Computed values

YAl₂Ge₂ [P3̄m1, trigonal], (101̄0) face, a half-occupied layer of Y termination above AlGe by r2SCAN => outer atoms move out from slab middle (Y) -0.34 Å
MgSnF₄ [P1̄, triclinic], (11̄0) face, a half-occupied layer of Sn₂F₂ termination above F by r2SCAN => outer atoms move out from slab middle (Sn) -0.02 Å, outer atoms move out from slab middle (F) 0.00 Å
ErNi₂B₂ [C2/c, monoclinic], (101) face, NiB termination above Er by r2SCAN => outer atoms move out from slab middle (B) -0.05 Å, outer atoms move out from slab middle (Ni) -0.08 Å
black ZnP₂, (100) face, Zn termination above P by r2SCAN => outer atoms move out from slab middle (Zn) -0.37 Å
Sc3GaC [Pm-3m], (110) surface, ending in half a plane of Sc over ScGaC by r2SCAN => outer atoms move out from slab middle (Sc) -0.46 Å
Yb₂O₂Se [P3̄m1, trigonal], (011̄1) face, O termination above Yb by r2SCAN => outer atoms move out from slab middle (O) -0.15 Å
IrP2 [P21/c], (100) surface, ending in P over Ir by r2SCAN => outer atoms move out from slab middle (P) -0.17 Å
Mn(H₂PO₄)₂·2H₂O [P2₁/c, monoclinic], (011) face, a half-occupied layer of H₄O₂ termination above O, PO, H, HO, O, a half-occupied layer of H₄O₂ and H by r2SCAN+U+rVV10 => outer atoms move out from slab middle (O) -0.78 Å
CuC₂N₃ [Cmcm, orthorhombic], (010) face, N termination above 2 C by r2SCAN+rVV10 => outer atoms move out from slab middle (N) 0.02 Å
CaMnSn [P4/nmm, tetragonal], (101) face, Ca termination above Mn by r2SCAN => outer atoms move out from slab middle (Ca) -0.31 Å
Hg₂SnS₂Br₂ [P2₁/c, monoclinic], (100) face, Br termination above SnS by r2SCAN+rVV10 => outer atoms move out from slab middle (Br) 0.06 Å
CdC₁₀N₂H₈I₂ [Cmmm, orthorhombic], (010) face, H₂I termination above 2 H by r2SCAN+rVV10 => outer atoms move out from slab middle (I) -0.01 Å, outer atoms move out from slab middle (H) 0.00 Å
Fe4Al3Ge [P4/mmm], (001) surface, ending in half a plane of Ge over Fe by r2SCAN => outer atoms move out from slab middle (Ge) -0.01 Å
Ca2MgPt2 [Immm], (101) surface, ending in half a plane of Mg over Ca by r2SCAN => outer atoms move out from slab middle (Mg) -0.06 Å
InGaN2 [Pmc21], (010) surface, ending in InN over Ga by r2SCAN => outer atoms move out from slab middle (N) 0.00 Å, outer atoms move out from slab middle (In) -0.22 Å
marcasite-type RuTe₂, (010) face, Te termination above Ru by r2SCAN => outer atoms move out from slab middle (Te) 0.02 Å
Ca₅In₂N₄ [Cmce, orthorhombic], (010) face, a half-occupied layer of Ca termination above InN by r2SCAN => outer atoms move out from slab middle (Ca) -0.06 Å
Rh2MnAl [Fm-3m], (110) surface, ending in Rh2MnAl over Rh2MnAl by r2SCAN => outer atoms move out from slab middle (Rh) -0.10 Å, outer atoms move out from slab middle (Mn) 0.11 Å, outer atoms move out from slab middle (Al) -0.04 Å
LaRh2Si2N [I4/mmm], (101) surface, ending in half a plane of La over Rh by r2SCAN => outer atoms move out from slab middle (La) -0.41 Å
Bi₃InSn₂Se₈ [C2/m, monoclinic], (100) face, Sn termination above 2 Se by r2SCAN+rVV10 => outer atoms move out from slab middle (Sn) -0.28 Å
SrCaGe2 [Pmc21], (010) surface, ending in SrGe over CaGe by r2SCAN => outer atoms move out from slab middle (Ge) -0.10 Å, outer atoms move out from slab middle (Sr) 0.13 Å
K₂AgTaS₄ [Fddd, orthorhombic], (011) face, K termination above S by r2SCAN+rVV10 => outer atoms move out from slab middle (K) -0.29 Å
MnP-type FeAs [Pnma, orthorhombic], (001) face, As termination above Fe by r2SCAN => outer atoms move out from slab middle (As) 0.18 Å
LiDySn [P63mc], (10-10) surface, ending in 2 Dy over Li2Sn2 by r2SCAN => outer atoms move out from slab middle (Dy) -0.50 Å